Calculated properties

[r2SCAN] defect complex of Al_In and H near the interface of amorphous HfO2 on amorphous In3GaZn2O8, at a depth of 1.5 Å in amorphous In3GaZn2O8 from interface 1 (remark: one site in one model; one charge is only metastable; the glass itself may hold the carrier; the passivant doesn't stay bonded at the defect; includes a wider rearrangement of the stack; its depth differs with its charge; the same calculation in HSE06 missed its lab check): transition level above valence band of amorphous In3GaZn2O8 (+3/+1) = -0.59 eV